r2SCAN+rVV10//rev-vdW-DF2 predicts that solid Sr(C2H12B2N)2(dme) (C2H12B2N has SMILES [BH3-][N+]([BH3-])(C)C) (hypothetical molecular crystal built by substitution into the Ca analogue's structure, P-1, 4 f.u. per primitive cell) (remark: the same calculation in rev-vdW-DF2 missed its lab check on differences between like compounds) has a static sublimation energy (no vibrations) of 124.9 kJ/mol and a sublimation enthalpy at 298 K (estimated as the static energy minus 2RT) of 120.0 kJ/mol.
r2SCAN+rVV10//rev-vdW-DF2 gives solid Cr(C20H30Si) (C20H30Si has SMILES Cc1c(C)c(C)[c-]([Si](C)(C)[c-]2c(C)c(C)c(C)c2C)c1C) (molecular crystal, space group P-1, Z = 4 in the primitive cell) (remark: the same calculation in rev-vdW-DF2 missed its lab check on differences between like compounds) a static sublimation energy (no vibrations) of 133.4 kJ/mol and a sublimation enthalpy at 298 K (estimated as the static energy minus 2RT) of 128.5 kJ/mol.
r2SCAN+rVV10//rev-vdW-DF2 predicts that the phase change Yb₂(C₅H₅)₄(NH₂)₂ (solid) → Yb₂(C₅H₅)₄(NH₂)₂ (gas) (molecular crystal, space group I222) (remark: the same calculation in rev-vdW-DF2 missed its lab check on differences between like compounds) has a static sublimation energy (no vibrations) of 156.4 kJ/mol and a sublimation enthalpy at 298 K of 150.2 kJ/mol.
r2SCAN+rVV10//rev-vdW-DF2 predicts that solid Zn(C12H28NP2Te2)2 (C12H28NP2Te2 has SMILES CC(C)P(=[Te])(N=P([Te-])(C(C)C)C(C)C)C(C)C) (molecular crystal, space group P21/c, Z = 4 in the primitive cell) (remark: the same calculation in rev-vdW-DF2 missed its lab check on differences between like compounds) has a static sublimation energy (no vibrations) of 226.6 kJ/mol and a sublimation enthalpy at 298 K (estimated as the static energy minus 2RT) of 221.6 kJ/mol.
r2SCAN-D4//rev-vdW-DF2 gives solid Tb(diglyme)(hfac)3 (molecular crystal, space group Pna2_1, Z = 4) (remark: the same calculation in rev-vdW-DF2 missed its lab check on differences between like compounds) a static sublimation energy (no vibrations) of 142.0 kJ/mol, a sublimation enthalpy at 298 K (estimated as the static energy minus 2RT) of 137.1 kJ/mol and a D4 dispersion part of the static sublimation energy of 81.3 kJ/mol.
r2SCAN-D4//rev-vdW-DF2 gives solid Ca(C13H25N2)2 (C13H25N2 has SMILES CC(=CC(C)=NC(C)(C)C)[N-]C(C)(C)C) (hypothetical molecular crystal built by substitution into the Sr analogue's structure, P21/c, 4 f.u. per primitive cell) (remark: the same calculation in rev-vdW-DF2 missed its lab check on differences between like compounds) a static sublimation energy (no vibrations) of 127.3 kJ/mol, a sublimation enthalpy at 298 K (estimated as the static energy minus 2RT) of 122.3 kJ/mol and a D4 dispersion part of the static sublimation energy of 95.4 kJ/mol.
r2SCAN-D4//rev-vdW-DF2 predicts that solid Zr(C6H6NO)2(OiPr)2 (C6H6NO has SMILES Cc1cccc([O-])n1) (hypothetical molecular crystal built by substitution into the Ti analogue's structure, P21/c, 8 f.u. per primitive cell) (remark: the same calculation in rev-vdW-DF2 missed its lab check on differences between like compounds) has a static sublimation energy (no vibrations) of 121.4 kJ/mol, a sublimation enthalpy at 298 K (estimated as the static energy minus 2RT) of 116.4 kJ/mol and a D4 dispersion part of the static sublimation energy of 77.2 kJ/mol.
PBE0-D4//rev-vdW-DF2 predicts that the sublimation 1/2 In2(C8H15N2)2(Et)4(s) → InC12H25N2(g) (C8H15N2 has SMILES CCC(C)N=C1CCC[N-]1) (hypothetical molecular crystal built by substitution into the Al analogue's structure, P21/c, 2 f.u. per primitive cell) (remark: the same calculation in rev-vdW-DF2 missed its lab check on differences between like compounds; the real compound may be bridged, and far less volatile) has a static sublimation energy (no vibrations) of 109.8 kJ/mol and a sublimation enthalpy at 298 K (estimated as the static energy minus 2RT) of 104.9 kJ/mol.
rev-vdW-DF2 predicts that solid Ga(iPr-guan)2H (hypothetical molecular crystal built by substitution into the Al analogue's structure, P21/c, 4 f.u. per primitive cell) (remark: this method missed its lab check on differences between like compounds; this functional's sublimation energies depend on the pseudopotentials) has a static sublimation energy (no vibrations) of 130.0 kJ/mol, a sublimation enthalpy at 298 K (estimated as the static energy minus 2RT) of 125.0 kJ/mol, an energy to separate the crystal into unrelaxed molecules of 139.3 kJ/mol and an energy change of a free molecule on relaxing from its shape in the crystal of -9.3 kJ/mol.
r2SCAN-D4//rev-vdW-DF2 predicts that solid Os(C16H20) (C16H20 has SMILES CC(C)(c1ccc[cH-]1)C(C)(C)c1ccc[cH-]1) (hypothetical molecular crystal built by substitution into the Ru analogue's structure, P21/c, 12 f.u. per primitive cell) (remark: the same calculation in rev-vdW-DF2 missed its lab check on differences between like compounds) has a static sublimation energy (no vibrations) of 101.6 kJ/mol, a sublimation enthalpy at 298 K (estimated as the static energy minus 2RT) of 96.6 kJ/mol and a D4 dispersion part of the static sublimation energy of 66.1 kJ/mol.
PBE0-D4//rev-vdW-DF2 gives solid Al(C13H25N2)(Me)2 (C13H25N2 has SMILES CC(=CC(C)=NC(C)(C)C)[N-]C(C)(C)C) (molecular crystal, space group Fdd2, 2 formula units per primitive cell) (remark: the same calculation in rev-vdW-DF2 missed its lab check on differences between like compounds) a static sublimation energy (no vibrations) of 96.9 kJ/mol, a sublimation enthalpy at 298 K (estimated as the static energy minus 2RT) of 92.0 kJ/mol and a D4 dispersion part of the static sublimation energy of 106.6 kJ/mol.
rev-vdW-DF2 gives the sublimation 1/4 Tl4(OtBu)4(s) → TlC4H9O(g) (molecular crystal, space group P-43n, Z = 8 in the primitive cell) (remark: this method missed its lab check on differences between like compounds; this functional's sublimation energies depend on the pseudopotentials) a static sublimation energy (no vibrations) of 134.8 kJ/mol and a sublimation enthalpy at 298 K (estimated as the static energy minus 2RT) of 129.9 kJ/mol.
PBE0-D4//rev-vdW-DF2 gives solid Rh(C12H15Si)(cod) (C12H15Si has SMILES C[Si](C)(C)[c-]1ccc2ccccc21) (molecular crystal, space group Pbca, 8 formula units per primitive cell, hypothetical packing copied from the Co analogue) (remark: the same calculation in rev-vdW-DF2 missed its lab check on differences between like compounds) a static sublimation energy (no vibrations) of 113.9 kJ/mol, a sublimation enthalpy at 298 K (estimated as the static energy minus 2RT) of 108.9 kJ/mol and a D4 dispersion part of the static sublimation energy of 135.2 kJ/mol.
r2SCAN+rVV10//rev-vdW-DF2 predicts that the sublimation Mn2(C9H20N3)2(hmds)2(s) → Mn2(C9H20N3)2(hmds)2(g) (C9H20N3 has SMILES CCN(CC)C(=[N-])N(CC)CC) (molecular crystal, space group P-1, Z = 2 in the primitive cell) (remark: the same calculation in rev-vdW-DF2 missed its lab check on differences between like compounds; the crystal's bond lengths may be wrong, to judge by measurements) has a static sublimation energy (no vibrations) of 193.6 kJ/mol and a sublimation enthalpy at 298 K (estimated as the static energy minus 2RT) of 188.7 kJ/mol.
r2SCAN-D4//rev-vdW-DF2 predicts that solid Fe(C7H9O2)3 (C7H9O2 has SMILES CC(=O)C1=C([O-])CCC1) (hypothetical molecular crystal built by substitution into the Al analogue's structure, P21/c, 4 f.u. per primitive cell) (remark: the same calculation in rev-vdW-DF2 missed its lab check on differences between like compounds) has a static sublimation energy (no vibrations) of 176.5 kJ/mol, a sublimation enthalpy at 298 K (estimated as the static energy minus 2RT) of 171.5 kJ/mol and a D4 dispersion part of the static sublimation energy of 102.1 kJ/mol.
rev-vdW-DF2 predicts that solid Cd(diglyme)(hfac)2 (molecular crystal, space group P-1, Z = 4 in the primitive cell) (remark: this method missed its lab check on differences between like compounds; this functional's sublimation energies depend on the pseudopotentials) has a static sublimation energy (no vibrations) of 138.1 kJ/mol, a sublimation enthalpy at 298 K of 132.0 kJ/mol, an energy to separate the crystal into unrelaxed molecules of 148.2 kJ/mol and an energy change of a free molecule on relaxing from its shape in the crystal of -10.0 kJ/mol.
PBE0-D4//rev-vdW-DF2 gives SbBr₃ in the solid state (orthorhombic molecular crystal, Pnma (No. 62), Z = 4) (remark: the same calculation in rev-vdW-DF2 missed its lab check on differences between like compounds) a static sublimation energy (no vibrations) of 88.9 kJ/mol, a sublimation enthalpy at 298 K of 84.1 kJ/mol and a D4 dispersion part of the static sublimation energy of 87.7 kJ/mol.
rev-vdW-DF2 gives solid Ga(C8H7F3NO2)3 (C8H7F3NO2 has SMILES Cc1nc(C=C([O-])C(F)(F)F)oc1C) (molecular crystal, space group Pbca, 8 formula units per primitive cell, hypothetical packing copied from the Al analogue) (remark: this method missed its lab check on differences between like compounds; this functional's sublimation energies depend on the pseudopotentials) a static sublimation energy (no vibrations) of 159.3 kJ/mol, a sublimation enthalpy at 298 K (estimated as the static energy minus 2RT) of 154.3 kJ/mol, an energy to separate the crystal into unrelaxed molecules of 167.4 kJ/mol and an energy change of a free molecule on relaxing from its shape in the crystal of -8.1 kJ/mol.
PBE0-D4//rev-vdW-DF2 gives the sublimation 1/2 Li2(C10H18N3)2(s) → LiC10H18N3(g) (C10H18N3 has SMILES CN(C)Cc1ccc(CN(C)C)[n-]1) (molecular crystal, space group P21/c, 4 formula units per primitive cell) (remark: the same calculation in rev-vdW-DF2 missed its lab check on differences between like compounds) a static sublimation energy (no vibrations) of 191.3 kJ/mol and a sublimation enthalpy at 298 K (estimated as the static energy minus 2RT) of 186.3 kJ/mol.
PBE0-D4//rev-vdW-DF2 predicts that solid Li(hmds)(C5H13NO) (C5H13NO has SMILES COCCN(C)C) (molecular crystal, P21/c, Z = 4 (primitive cell), ordered model of the disordered structure) (remark: the same calculation in rev-vdW-DF2 missed its lab check on differences between like compounds) has a static sublimation energy (no vibrations) of 101.9 kJ/mol, a sublimation enthalpy at 298 K (estimated as the static energy minus 2RT) of 96.9 kJ/mol and a D4 dispersion part of the static sublimation energy of 96.1 kJ/mol.
r2SCAN+rVV10//rev-vdW-DF2 predicts that solid Ga(C8H13O3)3 (C8H13O3 has SMILES CC([O-])=CC(=O)OC(C)(C)C) (molecular crystal, space group P21/c, 4 formula units per primitive cell, hypothetical packing copied from the Al analogue) (remark: the same calculation in rev-vdW-DF2 missed its lab check on differences between like compounds) has a static sublimation energy (no vibrations) of 168.9 kJ/mol and a sublimation enthalpy at 298 K (estimated as the static energy minus 2RT) of 164.0 kJ/mol.
PBE0-D4//rev-vdW-DF2 gives solid Hf(C5H5)2(CH6B)Cl (CH6B has SMILES [BH3-]C) (molecular crystal, space group P21/c, 8 formula units per primitive cell, hypothetical packing copied from the Zr analogue) (remark: the same calculation in rev-vdW-DF2 missed its lab check on differences between like compounds) a static sublimation energy (no vibrations) of 101.5 kJ/mol, a sublimation enthalpy at 298 K (estimated as the static energy minus 2RT) of 96.6 kJ/mol and a D4 dispersion part of the static sublimation energy of 93.3 kJ/mol.
PBE0-D4//rev-vdW-DF2 gives solid V(S2CNEt2)2O (molecular crystal, space group P21/c, Z = 4 in the primitive cell) (remark: the same calculation in rev-vdW-DF2 missed its lab check on differences between like compounds) a static sublimation energy (no vibrations) of 160.5 kJ/mol, a sublimation enthalpy at 298 K (estimated as the static energy minus 2RT) of 155.6 kJ/mol and a D4 dispersion part of the static sublimation energy of 145.3 kJ/mol.
PBE0-D4//rev-vdW-DF2 gives solid W(C11H19N2)2(NtBu)Cl2 (C11H19N2 has SMILES CC(C)(C)c1cc(C(C)(C)C)[n-]n1) (hypothetical P21/c molecular crystal with the packing of its Mo counterpart, primitive cell with Z = 4, disorder represented by an ordered model) (remark: the same calculation in rev-vdW-DF2 missed its lab check on differences between like compounds) a static sublimation energy (no vibrations) of 142.3 kJ/mol, a sublimation enthalpy at 298 K (estimated as the static energy minus 2RT) of 137.4 kJ/mol and a D4 dispersion part of the static sublimation energy of 158.8 kJ/mol.
r2SCAN-D4//rev-vdW-DF2 gives the sublimation 1/2 Li2(C11H26N3)2(s) → LiC11H26N3(g) (C11H26N3 has SMILES CN(C)CCN(C)CC[N-]C(C)(C)C) (molecular crystal, P21/c, Z = 4 (primitive cell), ordered model of the disordered structure) (remark: the same calculation in rev-vdW-DF2 missed its lab check on differences between like compounds) a static sublimation energy (no vibrations) of 132.9 kJ/mol and a sublimation enthalpy at 298 K (estimated as the static energy minus 2RT) of 128.0 kJ/mol.
rev-vdW-DF2 predicts that solid Cu3(C9H24N3Si2)2(hmds) (C9H24N3Si2 has SMILES CN(C)C(=N[Si](C)(C)C)[N-][Si](C)(C)C) (molecular crystal, space group C2/c, Z = 2 in the primitive cell) (remark: this method missed its lab check on differences between like compounds; this functional's sublimation energies depend on the pseudopotentials) has a static sublimation energy (no vibrations) of 174.8 kJ/mol, a sublimation enthalpy at 298 K of 172.8 kJ/mol, an energy to separate the crystal into unrelaxed molecules of 182.4 kJ/mol and an energy change of a free molecule on relaxing from its shape in the crystal of -7.6 kJ/mol.
r2SCAN+rVV10//rev-vdW-DF2 predicts that solid Gd(bipy)(C6H9O2)3 (C6H9O2 has SMILES CCC(=O)C=C(C)[O-]) (hypothetical molecular crystal built by substitution into the Er analogue's structure, P21/c, 4 f.u. per primitive cell) (remark: the same calculation in rev-vdW-DF2 missed its lab check on differences between like compounds) has a static sublimation energy (no vibrations) of 226.6 kJ/mol and a sublimation enthalpy at 298 K (estimated as the static energy minus 2RT) of 221.6 kJ/mol.
r2SCAN+rVV10//rev-vdW-DF2 gives solid Pr(C5H4SiMe3)3 (C5H4SiMe3 has SMILES C[Si](C)(C)c1cc[cH-]c1) (molecular crystal, orthorhombic, Pbca, Z = 8) (remark: the same calculation in rev-vdW-DF2 missed its lab check on differences between like compounds) a static sublimation energy (no vibrations) of 148.5 kJ/mol and a sublimation enthalpy at 298 K (estimated as the static energy minus 2RT) of 143.6 kJ/mol.
rev-vdW-DF2 gives the sublimation 1/2 Cr2(C11H19N2)4(s) → CrC22H38N4(g) (C11H19N2 has SMILES CC(C)(C)c1cc(C(C)(C)C)[n-]n1) (molecular crystal, space group P2/c, 4 formula units per primitive cell) (remark: this method missed its lab check on differences between like compounds; the crystal's bond lengths may be wrong, to judge by measurements; this functional's sublimation energies depend on the pseudopotentials) a static sublimation energy (no vibrations) of 230.2 kJ/mol and a sublimation enthalpy at 298 K (estimated as the static energy minus 2RT) of 225.2 kJ/mol.